Computed values

Task: estimate the CCSD(T)//ωB97X-D3(BJ) result for gaseous CuCl (name: copper monochloride) (remark: not checked against measurements).
Answer: adiabatic ionization energy 10.14 eV, vertical electron affinity 1.31 eV, adiabatic electron affinity 1.33 eV and anion vertical detachment energy 1.47 eV

Q: What does r2SCAN+rVV10 give for a neutral In atom on Si's site in clean Si(001)-(2×1) with its surface layer replaced by Sb (2.36 nm² cell) (remark: includes a rearrangement of the surface)?
A: The mean length of the In atom's bonds to the host (in the third atomic layer (under a dimer row)) is 2.54 Å.

Task: estimate the HSE06 result for the B_Si–Al_Si complex in Si (elemental silicon) (charge -1, spin 1/2, about C3v symmetry, nucleus: Al with 1 B at 2.28 Å and 3 Si at 2.46 Å, part of the defect, 2.28 Å from the atom with the most spin) (remark: probably depends on the cell's size; the isotropic part lacks core polarization).
Answer: isotropic ²⁷Al hyperfine coupling a 20.4 MHz and axial ²⁷Al hyperfine coupling b (A∥ = a + 2b) 17.7 MHz

Task: estimate the ωB97M-V//ωB97X-D3(BJ) result for the gas-phase dissociation OsO3⁺ → OsO2⁺ + O (remark: not checked against measurements; spin-contaminated).
Answer: dissociation energy at 0 K 4.60 eV

Task: estimate the LAK on r2SCAN geometries result for Ia-3 In2O3 containing 1.9×10²¹ Cl atoms/cm³ in place of 4.17% of the O atoms (periodic array of neutral dopants, at the undoped r2SCAN lattice, no spin-orbit coupling) (remark: not checked against measurements).
Answer: Fermi level above the conduction band edge (undoped host with as many electrons in jellium) 1.660 eV

Q: What does r2SCAN-D4//ωB97X-D3(BJ) give for the gas-phase ion-pair formation e⁻ + C6H5I → C6H4I⁺ (SMILES Ic1[c]cccc1) + H⁻ + e⁻ (parent molecule: iodobenzene) (remark: not checked against measurements)?
A: The thermochemical threshold energy at 0 K is 12.27 eV.

Task: estimate the PBEsol on r2SCAN+rVV10 geometries result for a free-standing rutile (P42/mnm) TiO2(100) slab with 6 cation layers (2×2 cell, with 1 H2O taken up on each face per 54 Å² cell) (remark: the same calculation in r2SCAN+rVV10 missed its lab check).
Answer: surface energy (mean of both faces, relative to the crystal and free H2O at 0 K) 0.48 J/m2 and energy change from the bare film (per H2O taken up, negative if favorable) -1.139 eV

Q: What does DD-r2SCAN give for the Mo_Si defect in 3C-carborundum in F-43m (in its lowest form at each charge) (remark: not checked against measurements)?
A: The transition level above valence band (+1/0) is 1.33 eV, the pressure coefficient of the transition level's height above the valence band (+1/0) is 10 meV/GPa and the pressure coefficient of the transition level's depth below the conduction band (+1/0) is -12 meV/GPa.

Q: What does r²SCAN give for an In atom (bonded to 5 O; 2.23 Å from the defect) at an O vacancy (charge 0; the missing O was bonded to 2 In and 1 Ga; nearest metals Ga at 1.6 Å, In at 1.7 Å, In at 2.2 Å, Zn at 2.7 Å and Ga at 2.7 Å) in a-In–Ga–Zn–O with cation ratio In:Ga:Zn = 1:3:2 (remark: not checked against measurements; a learned potential made the glass; with the core hole its sign may differ)?
A: The initial-state In 1s binding-energy shift (relative to its element's mean in the defect-free film) is 0.47 eV and the initial-state In 1s binding-energy shift (relative to the same atom without the defect) is 0.37 eV.

Q: What does ωB97M(2)//PBE0-D3(BJ) give for the gas-phase reaction SbMe2(NCO) → SbMe2 + NCO (remark: not checked against measurements)?
A: The bond dissociation enthalpy at 298 K is 349.7 kJ/mol.

Task: estimate the r2SCAN+rVV10//rev-vdW-DF2 result for the reaction Ir(Cp)* + H* → Ir* + CpH* on Ir(111) (remark: this method puts whole depositions too far uphill).
Answer: reaction energy (each species adsorbed separately) 1.04 eV

Q: What does r2SCAN+rVV10 give for the reaction MoCl5 → MoCl4* + Cl* at a full inhibitor layer of benzaldehyde (bound by benzaldehyde → C7H5O* + ½ H2; 2.0 per nm²) on bare W(110) (1.48 nm² cell) (remark: not checked against measurements; an unconfirmed saddle; other bonds change too; the inhibitors move aside, over an unknown barrier)?
A: The transition-state energy (relative to the separated reactants) is -0.96 eV, the activation barrier (from the adsorbed state) is 1.43 eV and the shift of the transition-state energy by the inhibitor (inhibited less uninhibited surface, each at its best site) is 5.80 eV.